r2SCAN gives an In atom (bonded to 5 O; 2.56 Å from the defect) at an O vacancy holding one H (charge -1; as H on metal; the missing O was bonded to 2 In and 1 Ga; nearest metals In at 1.6 Å, In at 2.0 Å, In at 2.9 Å, In at 3.5 Å and Ga at 3.5 Å) in reduced-density amorphous InGaZnO4 (ρ = 5.24 g cm⁻³) (remark: not checked against measurements; a learned potential made the glass; metals trap two of the electrons, and in HSE06 such forms are almost never as stable as charge +1; without the cell's charged background, about 0.2 eV higher per unit of positive charge; with the core hole its sign may differ) an initial-state contribution to the In 1s binding energy shift from the average over In atoms in the defect-free film of 0.47 eV and an initial-state In 1s core-level binding energy shift relative to the same atom in the defect-free structure of 0.33 eV.